DFT results

* elemental silicon, substitutional germanium atom paired with a substitutional tellurium atom, charge +1, spin 1/2, about C3v symmetry, nucleus: Si with 4 Si at 2.35 to 2.36 Å, 5.73 Å from the atom with the most spin, mean of 3 alike: HSE06 hybrid DFT (remark: probably depends on the cell's size; sensitive to the k-mesh; the isotropic part lacks core polarization) principal ²⁹Si hyperfine value (smallest in size) -17.8 MHz, principal ²⁹Si hyperfine value (middle in size) -17.9 MHz, principal ²⁹Si hyperfine value (largest in size) -18.7 MHz
* C (Fd-3m), Pd on C's site, charge +1, spin 1/2, about C3v symmetry, nucleus: C with 4 C at 1.52 to 1.55 Å, 2.25 Å from the atom with the most spin, mean of 3 alike: PBEsol on HSE06 geometries isotropic ¹³C hyperfine coupling a 35.2 MHz, axial ¹³C hyperfine coupling b (A∥ = a + 2b) 4.10 MHz, net spin on the atom (in its Voronoi cell) 0.035 electrons
* a-GaZnO (Ga:Zn = 2:1), Ga atom (bonded to 4 O; 3.18 Å from the defect) at an O vacancy holding two H (charge +2; as one H on metal and a hydroxyl; the missing O was bonded to 2 Ga and 1 Zn; nearest metals Ga at 1.8 Å, Ga at 1.9 Å, Zn at 3.2 Å, Ga at 3.4 Å and Ga at 3.5 Å): HSE06 on r2SCAN geometries (remark: such values missed their lab check; a learned potential made the glass) quadrupole coupling C_Q of ⁷¹Ga 24.1 MHz
* the gas-phase ligand exchange SiH2ICH2CH3 + Zn(C2H5)2 → SiH2(CH2CH3)2 + Zn(C2H5)I: transition-state theory with Eckart tunneling on ωB97M-V//ωB97X-D3(BJ) (remark: not checked against measurements) log10 of the reaction probability per collision (100 °C, high-pressure limit) -18.4, log10 of the reaction probability per collision (200 °C, high-pressure limit) -16.0, log10 of the reaction probability per collision (300 °C, high-pressure limit) -14.4, log10 of the reaction probability per collision (400 °C, high-pressure limit) -13.3